Simulation summary

Formula  Space group  System  Functional  Remark  Result
gas-phase conversion of ReF6 to Re(HCOO)F5 via protonolysis by HCOOH with release of HF  -  -  PW6B95-D3(BJ)//ωB97X-D3(BJ)  the same calculation in ωB97M-V missed its lab check on transition metals' reaction enthalpies; strong spin-orbit coupling is left out  reaction enthalpy at 298 K 21.5 kJ/mol
splitting of surface-bound SiClF into surface-bound SiCl and one fluorine adatom on the molybdenum/silicon-terminated (110) face of tetragonal MoSi2  -  -  rev-vdW-DF2  this method missed its lab check  activation barrier from the adsorbed reactant 0.91 eV
rock-salt magnesia  -  Fe substituting for Mg (Fe_{Mg}), charge 0, spin 2, about C2h symmetry, nucleus: Fe with 6 O at 2.12 to 2.15 Å, part of the defect and with the most spin  HSE06 hybrid DFT  transition-metal guests' couplings missed their lab check; the orbital term is left out, and may be large  isotropic ⁵⁷Fe hyperfine coupling a -21.0 MHz; axial ⁵⁷Fe hyperfine coupling b (A∥ = a + 2b) 5.78 MHz
OH⁻-induced splitting of Hf(OH)F2-OHf(OH)3 (HfO2 model cluster) at its Hf–O bond under aqueous conditions  -  3 additional explicit water molecules, 1 M etchant, hydrolysis  PBE0-D3(BJ)/SMD//B3LYP-D4  this method missed its lab check; the metal has fewer neighbors than in many solids, so may react far more easily than its film; the metal may hold too few waters; ωB97M-V's barriers on metals are below measured ones; forms with a further bridge, which can be much lower, were left out  Gibbs energy barrier at 25 °C (largest rise from the reactants or any minimum reached first) 58.6 kJ/mol; log10 of the Eyring rate per bond in s⁻¹ (25 °C, 1 mol/L of etchant) 2.5
amorphous Ga-Zn-O with Ga:Zn = 2:1  -  O atom (bonded to 3 Ga; 3.66 Å from the defect) at an O vacancy holding two H (charge +2; as one H on metal and a hydroxyl; the missing O was bonded to 2 Ga and 2 Zn; nearest metals Ga at 1.7 Å, Ga at 2.3 Å, Zn at 2.4 Å, Zn at 2.5 Å and Ga at 3.5 Å)  r2SCAN meta-GGA  not checked against measurements; a learned potential made the glass; without the cell's charged background, about 0.2 eV higher per unit of positive charge; with the core hole its sign may differ  initial-state O 1s binding-energy shift (relative to its element's mean in the defect-free film) 0.80 eV; initial-state O 1s binding-energy shift (relative to the same atom without the defect) 0.12 eV
sphalerite (zinc sulphide)  -  vacancy–Cu defect pair (V_{Zn}–Cu_{Zn}), minimum-energy geometry along the jump path  r2SCAN meta-GGA  the pair may not be bound; not checked against measurements  isotropic principal value of the elastic dipole (positive if it expands the crystal) (charge -3, Fermi level at the valence band top) -5.4 eV
reaction Ru(hfac)2(CO)2* → Ru(hfac)(CO)2* + hfac* on Ru(0001) precovered with 3.8 CO per nm²  -  1.59 nm² cell, hfac: hexafluoroacetylacetonate  harmonic transition-state theory on rev-vdW-DF2  this method missed its lab check on clean surfaces' barriers; a lower path may have been missed; DFT didn't follow the whole path; an earlier saddle may be higher; may be too fast, as any rise to the separated fragments isn't counted  log10 of the forward rate constant in s⁻¹ (200 °C) 7.7; log10 of the forward rate constant in s⁻¹ (300 °C) 8.8; log10 of the forward rate constant in s⁻¹ (400 °C) 9.6; log10 of the reaction probability per collision from the gas (300 °C, if the layer doesn't block it) 0.0
S/NiSi(010) (Ni–Si-terminated surface)  -  lattice setting b < a < c, 1.7 × 10¹⁴ S atoms/cm², preferred site  rev-vdW-DF2  this method missed its lab check on pure metals  adsorption energy (S taken from gaseous H2S minus H2, negative if exothermic) -1.91 eV
gaseous OsI2  -  name: osmium diiodide  binary-encounter-Bethe (BEB) theory on G0W0 levels//ωB97X-D3(BJ)  not checked against measurements  total electron-impact ionization cross section at 10 eV 0.280 Å²; total electron-impact ionization cross section at 12 eV 2.04 Å²; total electron-impact ionization cross section at 15 eV 5.36 Å²; total electron-impact ionization cross section at 20 eV 9.64 Å²; total electron-impact ionization cross section at 30 eV 14.4 Å²; total electron-impact ionization cross section at 50 eV 17.0 Å²
TaN  P-6m2  interstitial Cl, most stable site, Cl takes a site of N and pushes that atom out, Cl next to 6 Ta and 4 N, host N displaced off the lattice sites, Cl taken from HCl with release of H2  r²SCAN+rVV10 on rescaled r²SCAN geometries  not checked against measurements; the small cell strains the interstitial, raising its energy  solution energy (without zero-point energy) 10.01 eV; solution energy (with zero-point energy from r2SCAN) 10.04 eV
amorphous In-Zn-O with In:Zn = 5:1  -  O atom (bonded to 3 In and 1 Zn; 3.84 Å from the defect) at two interstitial H from a split H2 (charge 0; as one H on metal and a hydroxyl; the metals nearest to either H are In at 1.8 Å, Zn at 2.3 Å, Zn at 2.4 Å, In at 2.8 Å and In at 2.8 Å)  r2SCAN meta-GGA  such values missed their lab check; a learned potential made the glass; the sign means little, as η is near 1  quadrupole coupling C_Q of ¹⁷O 4.16 MHz; field-gradient asymmetry η 0.95
Rh growth on Rh(100) by thermal ALD with successive exposures to (1,5-cyclooctadiene)(cyclopentadienyl)rhodium, O3 and H2  -  doses: 10 Pa for 2 s then 100 Pa for 10 s then 100 Pa for 10 s, with 5 s purges, cod: 1,5-cyclooctadiene  a mean-field microkinetic model on RPBE//rev-vdW-DF2 (worse than guessing on published processes)  this model missed its lab check; the model has no sink for the precursor's carbon, so any that stays limits growth; saturation is unsure, as dense layers rebuild the surface; no growth of Rh; that may be false, as this functional puts deposition too far uphill  net Rh growth per cycle (100 °C) 0.00 atoms/nm²; net Rh growth per cycle (200 °C) 0.00 atoms/nm²; net Rh growth per cycle (300 °C) 0.00 atoms/nm²
(001)-oriented polar orthorhombic Hf0.5Zr0.5O2 (space group Pca2_1) between short-circuited oxygen-terminated IrO2(100) electrodes  -  8 cation planes thick, ordered alloy, rutile IrO2 strained to fit the film, abrupt single-domain model, polarization counted from cubic fluorite, with 1/2 N added for each outermost cation at its top interface, polarized toward the top interface, at the interface that the polarization points away from  r²SCAN+rVV10  not checked against measurements; the film reconstructed here  areal density of contacts from the film's O to the electrode's Ir 7.6 per nm²; shortest length of contacts from the film's O to the electrode's Ir 1.85 Å; mean length of contacts from the film's O to the electrode's Ir 1.93 Å; areal density of contacts from the film's Zr to the electrode's O 5.0 per nm²; shortest length of contacts from the film's Zr to the electrode's O 2.16 Å; mean length of contacts from the film's Zr to the electrode's O 2.37 Å
amorphous Al2O3 on amorphous InGaZnO4  -  Al atom (bonded to 5 O at 1.80 to 2.00 Å; bonded to the added O; 3.5 Å into the amorphous Al2O3 from the interface) at interstitial O (charge -2; 1.8 Å into the amorphous Al2O3 from the interface) in a stack  r²SCAN ΔSCF on HSE06 geometries  atoms' shifts narrowly missed their lab check; one small model of the interface; includes a wider rearrangement of the stack; atoms move off their sites; the frozen core made Al's shifts 12% off in test molecules  core-level Al 2p binding-energy shift (relative to the mean line inside the amorphous Al2O3 without the defect) -0.64 eV
rhombohedral perovskite LAO  -  N–Mg defect pair (N_{O}–Mg_{Al}), charge +2, C1 symmetry, local vibrational mode: the 2nd highest of 2 found about its light atoms  r2SCAN meta-GGA  its lab check passed, but had no case like this  isotope shift of the harmonic wavenumber (¹⁵N in place of ¹⁴N at the defect's N) -5.8 cm-1; isotope shift of the harmonic wavenumber (¹⁸O in place of ¹⁶O at a nearby O) -26.5 cm-1
Ir impurity at the Σ9 (221)[1-10] symmetric tilt grain boundary in body-centered cubic Mo  -  substitutional at the most open Mo site, one solute per 0.89 nm²  r2SCAN meta-GGA  this method missed its lab check  segregation energy from a substitutional site in bulk Mo (negative if bound) -0.46 eV